First-principles data

With r²SCAN, we obtain for a regular O atom near the interface of amorphous SiO2 on β-Ga2O3(-201) (5.8 Å into the amorphous SiO2 from interface 2, total charge +1, reaction: among the atoms of O-H, a step that breaks O-H and forms O-H) (remark: one path at one site in one model; a more direct path may be much lower; only H's modes are counted; not checked against measurements) a zero-point energy correction to the forward activation energy, with hydrogen of -0.116 eV, a ΔZPE of the forward barrier for D of -0.082 eV, a ΔZPE of the reverse barrier with hydrogen of -0.127 eV, a ΔZPE of the reverse barrier with deuterium of -0.090 eV, a zero-point energy correction to the reaction energy, with hydrogen of 0.011 eV and a ZPE correction to ΔE_rxn with D in place of H of 0.008 eV.

Calculations on an In atom (bonded to 4 O; 3.33 Å from the defect) at interstitial H (charge +1; as a hydroxyl; nearest metals In at 2.8 Å, In at 2.8 Å, Ga at 2.8 Å, In at 2.9 Å and Ga at 2.9 Å) in low-density a-InGaZnO₄ (ρ = 4.75 g/cm³) with r²SCAN (remark: not checked against measurements; a learned potential made the glass; without the cell's charged background, about 0.2 eV higher per unit of positive charge; with the core hole its sign may differ) yield an In 1s BE shift (initial state only) vs. mean In BE of the defect-free film of 0.56 eV and an In 1s binding energy shift in the initial-state approximation, relative to the same atom without the defect of 0.20 eV.

With HISS, we obtain for a Si dangling bond (backed by two Si and one Ge, a centre of the Pb family) near the interface of SiO₂ on Si₀.₅Ge₀.₅(001) pseudomorphic to Si (in the Si₀.₅Ge₀.₅, 0.9 Å away from interface 1) (remark: one site in one model; one charge is only metastable; the same calculation in HSE06 failed its lab check on Si and SiC) a defect transition level (+1/0) above E_V of Si₀.₅Ge₀.₅ of -0.34 eV.

Calculations on a pair of neutral Mo and Tl atoms in vacuum (lowest-energy state found, with respect to the isolated atoms) with scalar-relativistic Hartree-Fock (remark: not checked against measurements; lacks spin-orbit coupling, which matters here) yield an energy relative to the separated atoms at R = 1.8 Å of 14.43 eV, an energy relative to the separated atoms at R = 2 Å of 6.929 eV, an energy relative to the separated atoms at R = 2.2 Å of 3.226 eV, an energy relative to the separated atoms at R = 2.4 Å of 1.379 eV and an energy relative to the separated atoms at R = 2.6 Å of 0.513 eV.

With rev-vdW-DF2, we obtain for AlH2(iPr-amd) adsorbed on Co(0001) (iPr-amd: N,N'-diisopropylacetamidinate) a nearest-neighbour Al_ads–Co_surf distance of 2.30 Å, a nearest-neighbour N_ads–Co_surf distance of 2.16 Å, a nearest-neighbour H_ads–Co_surf distance of 1.59 Å, a max. C-C bond length (adsorbate) of 1.53 Å, an intramolecular Al–N bond length of the adsorbed species of 1.84 Å and a longest C–N bond in the adsorbed species of 1.49 Å.

Calculations on the reaction SiHI3* → SiHI2* + I* on Si-terminated CoSi2(111) with harmonic transition-state theory on RPBE//rev-vdW-DF2 (remark: the reactant is unbound in this method, so this means little) yield a lg(k_fwd/s⁻¹) at 200 °C of 6.7, a lg(k_fwd/s⁻¹) at 300 °C of 7.8 and a lg(k_fwd/s⁻¹) at 400 °C of 8.5.

Calculations on gaseous TeF3⁺ (singlet, cation of: tellurium trifluoride) with ωB97X-D3(BJ) yield a harmonic wavenumber of normal mode 1 of 6 in order of increasing frequency of 228 cm-1, a harmonic wavenumber of normal mode 2 of 6 in order of increasing frequency of 230 cm-1, a harmonic wavenumber of normal mode 3 of 6 in order of increasing frequency of 280 cm-1, a harmonic wavenumber of normal mode 4 of 6 in order of increasing frequency of 764 cm-1, a harmonic wavenumber of normal mode 5 of 6 in order of increasing frequency of 764 cm-1 and a harmonic wavenumber of normal mode 6 of 6 in order of increasing frequency of 777 cm-1.

With LAK on r2SCAN geometries, we obtain for a Zn atom (bonded to 5 O; to 4 O without the defect; 2.91 Å from the defect) at interstitial H (charge -1; as a hydroxyl; nearest metals Zn at 2.5 Å, Zn at 2.6 Å, In at 2.7 Å, In at 2.9 Å and Zn at 2.9 Å) in amorphous oxide with a metal composition of In:Ga:Zn = 2:1:3 (remark: such values missed their lab check; a learned potential made the glass; it may ionize in a larger cell; metals trap two of the electrons, and in HSE06 such forms are almost never as stable as charge +1) a C_Q(⁶⁷Zn) of 21.5 MHz.

With B2GP-PLYP-D3(BJ)//ωB97X-D3(BJ), we obtain for the gas-phase dissociative ionization e⁻ + W(CO)4(PH3) → W(CO)3(PH3)⁺ + CO + 2 e⁻ (remark: not checked against measurements) a thermodynamic energy threshold E_thr at 0 K of 9.70 eV.

With LAK ΔSCF on r2SCAN geometries, we obtain for an O atom (bonded to 4 Hf at 2.09 to 2.58 Å; 2.4 Å from the defect's centre; 4.0 Å into the amorphous HfO2 from the electrode's outer plane) at an O vacancy (4.5 Å into the amorphous HfO2 from the electrode's outer plane) in a stack of metal-insulator-metal stack of amorphous HfO₂ and amorphous SiO₂ with TiN(001) electrodes (oxygen excess of 1.7 nm⁻²) (remark: atoms' shifts narrowly missed their lab check; one small model of the interface; a lower structure may be missing) an O 1s core-level shift (CLS) referenced to the same atom in the defect-free cell of -0.08 eV.

Calculations on the dissociation C₃H₄N₂ ⇌ C₃H₃N₂⁻ + H⁺ in water (ligand, in any protonation state: pyrazole) with PBE0-D3(BJ)/SMD//B3LYP-D4 with 12 explicit outer waters (remark: the method's mean absolute error on like measurements is 1.6 log units) yield a −log K_a at 25 °C of 12.2.

With optB88-vdW on rev-vdW-DF2 geometries, we obtain for an ordered monolayer of the silanetriol C12H28O3Si (O-H* + R-Si(OH)3 → O-Si(OH)2R* + H2O, R = dodecyl) on β-Si3N4(0001) with 6.0 OH and 6.0 NH per nm² (4 molecules per nm², 2 per cell) (remark: this kind of calculation missed its lab check; such changes were mostly too negative; the silanes aren't cross-linked) a ΔWF upon coating (vacuum-level offset, band bending not included) of -1.65 eV.

With GGA-PBEsol, we obtain for bcc-Mo(110)/Ta₂ON/bcc-Mo(110) with a roughly 10 Å melt-quenched Ta₂ON layer (small samples, N = 3, lowest-energy one taken, film stack named from the bottom layer upward, close-packed directions parallel) (remark: the same calculation in r2SCAN missed its lab check; a learned potential made the glass; the film is partly ordered) a rigid work of separation at the weakest rigid cut of 4.14 J m-2, a relaxed work of separation at the weakest rigid cut of 1.89 J m-2, a rigid work of separation between the lower Mo and the Ta₂ON of 6.05 J m-2 and an unrelaxed W_ad, Ta₂ON/upper Mo of 5.72 J m-2.

With ωB97M-V//ωB97X-D3(BJ), we obtain for dissociative electron ionisation of an isolated MoS₂ molecule into MoS⁺, atomic sulfur and 2 outgoing electrons (remark: not checked against measurements) a thermodynamic energy threshold E_thr at 0 K of 11.83 eV.

Calculations on the reaction Rh(acac)3(g) + 3 AlH3(N(CH3)3)(g) → Rh(s) + 3 AlH2(acac)(g) + 3 N(CH3)3(g) + 3/2 H2(g) (acac: acetylacetonate) with ωB97M(2) with measured sublimation enthalpies (remark: the same calculation in ωB97M-V missed its lab check) yield an enthalpy of reaction at 298 K of -4.01 eV.

Calculations on a substitutional palladium impurity at the hafnium site (Pd_Hf) in monoclinic HfO₂ (P2₁/c, #14) (total spin moment of 2 μB in the +2 charge state and 1 μB in the +1 charge state) with DD-r2SCAN (remark: the host also self-traps holes; such values missed their lab check) yield a vertical hole photoionization energy of the defect in charge state +2 of 1.75 eV.

With r²SCAN, we obtain for the polar Pca2₁ phase of HfO₂ with 12.5 cat.% Al and compensating vacancies on 3.12% of O sites ((001) film with ε_xx = ε_yy = 0% in the film plane, one quasirandom Hf₂₈Al₄O₆₂ supercell, monodomain, index 1 for the long axis, index 3 for the polarization direction relative to fluorite) (remark: not checked against measurements; a more distorted form of the stress-free polar phase is lower) an effective piezoelectric coefficient d33,f of a clamped film along the film normal of -7.25 pm/V.

With harmonic transition-state theory on RPBE//rev-vdW-DF2, we obtain for dissociation of adsorbed C₂H₂ into 2 adsorbed CH on Ir(111) at a Si precoverage of 16.5 nm⁻² (1.03 nm² of surface per periodic cell) (remark: the surface itself rearranges; the layer rearranges into a lower form than its reference; the layer has a lower arrangement that the search missed; the layer is metastable) a lg(k_rev/s⁻¹) at 300 °C, site-normalised, unit coverages of -11.8.

With HSE, we obtain for an extra Se atom at an in-layer interstitial site of free-standing ML 2H-WSe₂ at 2% tensile biaxial strain a stable charge state at midgap Fermi level of 0.00 e, a most positive stable charge state of 1 e and a lowest stable charge state of 0.00 e.

With r2SCAN+rVV10, we obtain for a free-standing (110) film of 8 cation layers cut from polar orthorhombic (Pca21) Hf0.5Zr0.5O2 (polar axis c, Hf and Zr in alternate planes, with 5 H2O taken up on each face per 37 Å² cell) (remark: not checked against measurements) a mean interplanar spacing of cation planes 1 and 2 over both film surfaces, indexed from each surface inwards of 1.613 Å, a mean interplanar spacing of cation planes 2 and 3 over both film surfaces, indexed from each surface inwards of 2.036 Å, a mean interplanar spacing of cation planes 3 and 4 over both film surfaces, indexed from each surface inwards of 1.601 Å and a mean interplanar spacing of cation planes 4 and 5 over both film surfaces, indexed from each surface inwards of 2.043 Å.

With r2SCAN on HSE06 geometries, we obtain for a vacancy of Ge in rutile GeO2 (P42/mnm) (charge -3, spin 1/2, about C1 symmetry, nucleus: Ge with 6 O at 1.86 to 1.92 Å, 1.92 Å from the atom with the most spin) a nuclear quadrupole coupling constant C_Q of ⁷³Ge of 11.6 MHz and a spin-up minus spin-down electron count in the atom's Voronoi cell of -0.009 electrons.

With harmonic transition-state theory on r2SCAN+rVV10//rev-vdW-DF2, we obtain for the reaction Mo((CH3)3CN)2(N(CH3)2)* → Mo((CH3)3CN)2* + N(CH3)2* on Mo(110) (remark: the same calculation in rev-vdW-DF2 missed its lab check on barriers) a lg(k_fwd/s⁻¹) at 200 °C of 8.2, a lg(k_fwd/s⁻¹) at 300 °C of 9.0 and a lg(k_fwd/s⁻¹) at 400 °C of 9.7.

Calculations on GaMe3 adsorbed on hydroxylated monoclinic ZrO2(-111), with 4.5 bridging OH per nm² (coverage 0.75 × 10¹⁴ cm⁻², molecular state) with RPBE-D3//r2SCAN+rVV10 (remark: not checked against measurements; a bond of the surface opens) yield an adsorption energy, negative when adsorption is favourable of -1.10 eV.

Calculations on the anation of [Fe(H₂O)₆]³⁺ by NO₃⁻ in aqueous medium to yield [Fe(NO₃)(H₂O)₅]²⁺ and H₂O (ligand, in any protonation state: nitrate) with r2SCAN-D4/SMD//B3LYP-D4 with 12 explicit outer waters (remark: the same calculation in ωB97M-V/SMD missed its lab check; the method's mean absolute error on like measurements is 1.9 log units) yield a log10 K_assoc at T = 25 °C of 1.2.

With DD-RSH-CAM, we obtain for Zr on Si's site in alpha-quartz SiO2 (P3221) (remark: a further charge may be stable; the carriers may be the host's own; a charge may not be stable) a highest stable charge state of 2 e.

With r²SCAN, we obtain for Y on Al's site in wurtzite AlN (P63mc) an Y–N nearest-neighbour bond length for charge +1 of 2.14 Å, a distance of the Y atom from the lattice site, charge +1 of 0.17 Å, an Y–N nearest-neighbour bond length for charge 0 of 2.16 Å and a distance of the Y atom from the lattice site, charge 0 of 0.06 Å.

With PBEsol on rescaled r2SCAN geometries, we obtain for a pair of substitutional Mo and F atoms on the Cu sublattice of Cu (Fm3̄m, #225) (108-atom host supercell) (remark: the same calculation in r2SCAN missed its lab check on indium's pairs in Cu and Ag) a binding energy E_b in the most energetically favorable arrangement identified (positive values indicate attraction) of 0.230 eV.

With RPBE, we obtain for interstitial F at the coincidence interface of Al-terminated θ-CuAl2(001) with TiN(001) (1 solute per 0.72 nm², 1:4 surface unit cell match, twist angle 0°, TiN strain 0.3% and 0.3%) (remark: not checked against measurements; an idealized interface, with no sites tried inside the TiN) a minimum segregation energy over all sites, referenced to an interstitial site in bulk CuAl₂ (negative = attractive) of -0.79 eV.

Calculations on the decomposition of adsorbed SiClF₂ to adsorbed SiF₂ and adsorbed Cl on the silicon-terminated (101̄1) face of hexagonal MoSi₂ with rev-vdW-DF2 (remark: this method missed its lab check; the saddle has no imaginary mode on a rigid slab) yield a forward activation barrier from the adsorbed reactant of 0.09 eV.

Calculations on the O-site Cl dopant in amorphous InGaZnO (In/Ga/Zn = 3/1/1) (O site originally coordinated by Ga (1.83 Å) and two In (2.07, 2.20 Å), E_F at the CBM, referenced to ½Cl₂ and ½O₂) with HISS (remark: a learned potential made the glass; not checked against measurements; one site in one model; includes a lasting rearrangement of the glass) yield an energy of formation for charge state -1 of 3.25 eV.

Calculations on hcp Ru(10-10) under a thin melt-quenched Si3N4 layer (layer of 46 atoms per nm², mean of 2 samples, cut with its top layer 0.78 Å above the next, 92 Å² surface cell) with r²SCAN (remark: not checked against measurements; a learned potential made the layer) yield a fraction of reflected electrons with conserved in-plane wavevector of 0.35 and a proportion of electrons scattered into another band on reflection of 0.60.

With PBE0-D3(BJ)/SMD//B3LYP-D4, we obtain for the aqueous oxidation of the Si-Si bond of SiH2-Si on an edge of a ten-atom cage cut from silicon and capped with H, as on a (100) face (a cluster model of silicon) by peracetic acid (etchant conc. 1 M, single-step oxidation, 3 added explicit H₂O) (remark: this method missed its lab check) a ΔG‡ at 25 °C (maximum rise in G from the reactants or any prior minimum) of 105.6 kJ/mol and a decadic logarithm of the Eyring–Polanyi rate per bond in s⁻¹ at 25 °C with etchant at 1 mol dm⁻³ of -5.7.